DFT results

With DFT-r2SCAN, we obtain for Cd₆S₄TeSe (space group Cm, #8) (remark: doubtful: the cell and its end members may not have kept one structure) an energy relative to the composition-weighted average of Cd₃S₂Te and Cd₃S₂Se in their C2/m forms of 5.726 meV atom⁻¹.